Calculated properties

compound, space group, method, E_f [eV per atom]
Ag2Al2S3Se, C2, MACE-MPA-0+D3(BJ) (machine-learned potential), -0.76